Calculated properties

beryllium metaphosphate [No. 96] by PBE0 → calculated bandgap energy 8.73 eV
AIS [No. 84] by DFT-PBE → E_form -0.37 eV/atom
Na5AuSb2 [R-3m] by r2SCAN+rVV10 → E_form -0.52 eV/atom
In3PO4 [No. 146] by r2SCAN+U → density 5.12 g/cc, formation energy ΔE_cp relative to the most competing phases 146 meV atom⁻¹
La3PI2 [No. 156] by r2SCAN+rVV10 → E_form -1.43 eV/atom
Ca3U2Cl12 [P-3] by r2SCAN+rVV10 (remark: the magnetic order is undecided) → maximum local magnetic moment 2.74 μB, magnetic polarization J 0.17 T, FM stabilisation energy against the most favourable competing order 0.0 meV per magnetic atom
MgCrB2O6 [No. 148] by DFT-PBE → total magnetic moment per atom 0.20 μ_B/atom
chromium vanadium oxide (CrV3O4) [No. 42] by r2SCAN+rVV10 → E_form -2.11 eV/atom